DFT results

Crystal  Space group  System  Theory  Density of states within about 0.4 eV of the Fermi level [states/eV per atom]
Sc4RuRh2Sn  R-3m, No. 166  Sc(Ru) (q = 0), 32-atom supercell  rMS-RPBEl  0.594
WGe2  I4/mmm  -  DFT-LDA  0.280
HfWRuC  P-6m2, No. 187  -  OFR2  0.534
La2Sn5  P2/m, No. 10  -  HISS  0.372
Ba3LaAu4  P4/mmm, No. 123  Ga(Au) (8-fold site), on 1 of 16 sublattice sites  r²SCAN+SOC  0.704
Hf3Rh2In3  P31m, No. 157  Hf(Rh) (q = 0), 48-atom supercell  r²SCAN+SOC  0.493
InAl2C  P6_3/mmc, No. 194  Ga(In), on 1 of 8 sublattice sites  r2SCAN meta-GGA  0.159
TiNbW4N6  Pmm2  -  HSE06 hybrid DFT  0.355